Calculations on a gain peak (mostly the antisymmetric deformation of CH3 bonded to N; the higher in wavenumber of 2 such) in the infrared difference spectrum (after less before, reacting groups only, field normal to the surface, 20 cm-1 line width) of the step Ti(NMe2)4 → Ti(NMe2)3* + NMe2* on uncovered (111) face of iridium (1.0 nm² cell) with r2SCAN+rVV10 (remark: not checked against measurements; the product may have lower forms) yield an infrared intensity gained (per cell, as that of one line of the same height) of 7.2 km/mol.
Calculations on a gain peak (mostly the antisymmetric deformation of CH3 bonded to Si) in the infrared difference spectrum (after less before, reacting groups only, field normal to the surface, 20 cm-1 line width) of the step O-H* + SiMe3(NMe2) → O-SiMe3* + HNMe2 on OH-terminated amorphous InGaZnO4 (6.9 OH nm⁻²) (1.2 nm² cell) with r2SCAN+rVV10 (remark: not checked against measurements; one small patch, and a learned potential made the glass; the product may have lower forms) yield an infrared intensity gained (per cell, as that of one line of the same height) of 3.9 km/mol.
With r2SCAN+rVV10, we obtain for a gain peak (mostly the rock of CH3 bonded to N; the higher in wavenumber of 2 such) in the infrared difference spectrum (after less before, reacting groups only, field normal to the surface, 20 cm-1 line width) of the step Hf(NEtMe)4 → Hf(NEtMe)3* + NEtMe* on clean p(2×2)-reconstructed Ge(100) surface with asymmetric dimers (1.3 nm² cell) (remark: not checked against measurements; the product may have lower forms) an infrared intensity gained (per cell, as that of one line of the same height) of 33 km/mol.
With r2SCAN+rVV10, we obtain for a gain peak (mostly the O-H stretch of hydrogen-bonded OH bonded to Hf) in the infrared difference spectrum (after less before, reacting groups only, field normal to the surface, 20 cm-1 line width) of the step O-Hf(C5H5)2Cl* + H2O → O-Hf(C5H5)2(OH)* + HCl (earlier: HfCp2Cl2 binds at O-H and loses Cl as HCl) on α-cristobalite SiO2(101) with a single-silanol density of 4.9 nm⁻² (1.6 nm² cell) (remark: not checked against measurements; the product may have lower forms) an infrared intensity gained (per cell, as that of one line of the same height) of 25 km/mol.